formula  space group  case  functional  γ_surf [J/m2]
hexagonal Sc3Ru3Ge2Si(10-10) surface  P-62m, #189  12.0 Å film  DFT (r2SCAN)  2.09